At the DFT (LDA) level, a film with its surfaces parallel to the (10-10) planes of AlFe3 (~9 Å thick ({10-10} of the parent hexagonal lattice), outermost Fe replaced by Ru) shows a workfunction of 4.81 eV.
At the DFT (LDA) level, a (001) film of Ta3Mo (about 11 Å thick ({332} on the underlying cubic axes)) shows a workfunction of 4.21 eV.
At the DFT-HSE06 level, B19 AuTi(100) surface (t_film = 9.2 Å) shows a workfunction of 4.28 eV.
According to r2SCAN+rVV10, a 2D sheet of Ta2PtSe6 (space group C2/m, #12) (1 layer thick) (remark: doubtful) has a workfunction of 5.16 eV.
At the DFT-PBEsol level, GaSc4GeC2(11-20) surface (space group P-6m2, #187) (t_film = 6.5 Å) shows a workfunction of 2.50 eV.
According to TM, the (110) surface of Ta3Mo2Fe (space group P4/mmm) (8.9 Å film) has a workfunction of 4.73 eV.
According to DFT (LDA), Ag3Pd2Mg3(10-10) surface (space group P-62m, #189) (t_film = 18.8 Å) has a workfunction of 4.29 eV.
According to DFT-PBEsol, the (001) surface of BaPtAl2 (space group Cmcm) (7.3 Å film) has a workfunction of 3.47 eV.
At the HSE12 level, Bi2Fe(101) surface (space group I4/mcm, #140) (t_film = 6.5 Å) (remark: doubtful) shows a workfunction of 3.99 eV.
At the DFT-HSE06 level, a (001) film of Sc6Ag5Sn (about 7 Å thick ({110} on the underlying cubic axes), with Cd for the outermost Ag) shows a workfunction of 4.06 eV.
At the DFT-PBEsol level, In3Pt2Sr(110) surface (space group Cmcm, #63) (t_film = 20.2 Å) shows a workfunction of 2.49 eV.
According to DFT-HSE06, the (110) surface of IrRh4Al5 (space group P4/mmm) (8.4 Å film) has a workfunction of 4.88 eV.